DFT (PBEsol) gives MoW₅Ta₆ (space group Immm, #71) a compression modulus of 261 GPa.

PET-OMAD-S (machine-learned potential) predicts that Sc5AuCu4 (space group P4/mmm) has a compression modulus of 94 GPa.